First-principles data

Q: What does PBE+D3(BJ) give for rhombohedral Al2AsSb (R3m)?
A: The hole effective mass m_h* harmonically averaged over directions is 0.201 m0.

Q: What does PET-OMat-S (machine-learned potential) give for rhombohedral PbSnTe2 (R-3m)?
A: The bulk modulus K is 38 GPa.

Task: estimate the PBEsol result for LuVO3 (Pm-3m).
Answer: atomic volume 10.6 Å³ per atom

Q: What does HSE06@PBE give for cubic Na3As (sodium arsenide) (Fm-3m) (-1.5% strain applied along the [110] axis)?
A: The theoretical bandgap energy is 0.86 eV.

Q: What does rev-vdW-DF2 give for tetragonal PtS (platinum monosulfide) (P42/mmc) (+3% isotropic strain within the (100) plane)?
A: The strain energy is 28.28 meV atom⁻¹ and the average in-plane stress (tensile positive) is 7.493 GPa.

Q: What does LDA give for monoclinic GeSiN2O (P21) (-2.4% isotropic strain within the (001) plane)?
A: The atomic volume is 12.2 Å³ per atom.

Q: What does PBEsol give for orthorhombic RuCo4Si10 (Immm)?
A: The DOS within ~0.4 eV of E_F is 0.422 states/eV per atom.

Q: What does LDA give for Cd2Sb2Te5 (P-3m1) (+1.5% uniaxial strain along [11-20])?
A: The atomic volume is 29.2 Å³ per atom.

Q: What does PET-OMat-S (machine-learned potential) give for tetragonal MgNd (P4/mmm) (+2% isotropic strain within the (001) plane)?
A: The strain energy is 2.579 meV atom⁻¹ and the average in-plane stress (tensile positive) is 0.739 GPa.

Task: estimate the HSE06 result for rhombohedral BiMn2SbO6 (R3) (ferromagnetically ordered).
Answer: theoretical bandgap energy 0.00 eV

Q: What does PBE give for hexagonal RbC8 (rubidium graphite) (P6/mmm) (-3% isotropic strain within the (0001) plane) (remark: doubtful)?
A: The unit cell dimension c is 6.322 angstrom, the ρ_calc is 2.367 g/cc, the shortest center-to-vertex distance in the Rb coordination polyhedron is 3.454 angstrom, the maximum distance from Rb to its first-shell neighbors is 3.454 angstrom and the lattice strain Δd/d_0 of the (0001) planes is 8.393 %.

Q: What does PET-OMat-S (machine-learned potential) give for cubic PtAsCu6 (Fm-3m)?
A: The G_Hill is 46.43 GPa, the modulus of elasticity (Hill average) is 126.3 GPa, the stiffness matrix element C11 is 186.9 GPa, the stiffness matrix element C12 is 132.5 GPa and the stiffness matrix element C44 is 66.46 GPa.